Computed values

Crystal	Space group	System	Theory	Result
C1 Cr2 V1(112) surface	Cmcm	NSP calculation	r2SCAN meta-GGA	vacuum work function 4.54 eV
Co3WN5	P63mc	-	r2SCAN meta-GGA	calculated band-gap energy 0.00 eV
Ba1 Cu1 Ta1 Te4	I222	-	r2SCAN meta-GGA	calculated density 5.97 g cm⁻³; cohesive energy per atom 4.06 eV per atom
YMn4Al8	I4/mmm	-	r2SCAN meta-GGA	ΔEf -0.37 eV per atom